{"formula": "L12 PdCu3 (311) surface", "case": "6.6 Å film", "xc": "r²SCAN+SOC", "workfunction [eV]": 4.67}
{"formula": "BaScIrO6", "sg": "No. 149", "case": "neutral interstitial iridium, 27-atom cell", "xc": "HSE", "mean density of states in a window of roughly ±0.4 eV centred on E_F [states/eV per atom]": 0.003, "net spin magnetisation per cell [μ_B]": 9, "maximum local spin moment [μ_B]": 1.456}
{"formula": "W5MoIr5Cu", "sg": "Pm", "xc": "SOGGA", "mean density of states in a window of roughly ±0.4 eV centred on E_F [states/eV per atom]": 0.595}
{"formula": "Ag2CuAsSe4", "sg": "No. 5", "xc": "r²SCAN", "lattice parameter along the a axis [Å]": 8.444, "lattice parameter b [Å]": 10.91, "c lattice constant [Å]": 5.971, "volumetric mass density [g cm⁻³]": 5.717, "average nearest-neighbor distance [Å]": 2.453, "average distance d_avg from As to the 4 nearest atoms [Å]": 2.395}
{"formula": "B4PAs2Sb (11-20) surface", "sg": "No. 160", "case": "6.8 Å film", "xc": "DFT-LDA", "conduction band minimum below the vacuum level [eV]": 4.90}
{"formula": "Sr2Rh3Sn", "sg": "No. 166", "case": "sodium on the strontium site, 1 in 8", "xc": "r²SCAN", "mean density of states in a window of roughly ±0.4 eV centred on E_F [states/eV per atom]": 0.602}
{"formula": "In2GaPSb2 (11-20) surface", "sg": "No. 156", "case": "4.4 Å film", "xc": "WC", "computed direct band gap [eV]": 1.603}
{"formula": "CuTiGe", "sg": "No. 62", "case": "arsenic on the germanium site, 25% As", "xc": "HISS", "mean density of states in a window of roughly ±0.4 eV centred on E_F [states/eV per atom]": 0.424}
{"formula": "Nb7Mo (100) surface", "sg": "No. 139", "case": "9.2 Å film", "xc": "r²SCAN+D3(BJ)-ATM", "workfunction [eV]": 4.52}
{"formula": "Cd3Sn3WO12", "sg": "No. 146", "case": "neutral cadmium on the tin site, 38-atom cell", "xc": "DSH", "remark": "doubtful: a hybrid seldom loses a moment, so this one has probably kept a false state from its start", "computed largest E_g near the Fermi energy [eV]": 1.242, "computed HOMO-LUMO energy gap ΔE_HL [eV]": 1.242, "net spin magnetisation per cell [μ_B]": 0.000, "maximum local spin moment [μ_B]": 0.622}
{"formula": "ordered In1.5Al1.5BN4", "sg": "No. 35", "case": "lead on the indium site (site 2 of 2), 1 in 6", "xc": "r²SCAN", "computed HOMO-LUMO energy gap ΔE_HL [eV]": 0.000}
{"formula": "BaPd2Al (100) surface", "sg": "No. 59", "case": "4.3 Å film", "xc": "MS-PBEl", "remark": "doubtful: it includes the strain energy of another functional's geometry", "surface energy σ [J m-2]": 0.87}